Calculated properties

The initial uptake of bis(ethylcyclopentadienyl)ruthenium after the inhibitor tris(dimethylamino)(methyl)silane (100 Pa; a full layer wherever it stays) on bare Cu(111) versus methylated amorphous SiO2 (a model of SiOCH), with 2.8 Si-CH3 and 1.4 OH per nm² (precursor at 10 Pa) was studied in transition-state theory on r²SCAN+rVV10 (no better than guessing on published processes) (remark: this method missed its lab check on sticking probabilities; first steps on ideal surfaces, not a film's selectivity; one patch of a glass that a learned potential made; the limits are for a further step that takes 1 s or no time; the slab may have a lower form; this approach missed its lab check on selectivity; uptake on Cu(111) may be too high), where its lower limit of log_10[R_uptake(Cu(111))/R_uptake(SiOCH)] at 150 °C equals 27.0 and its upper bound on log10 of the uptake-rate ratio, Cu(111) to SiOCH, at 150 °C equals 29.4.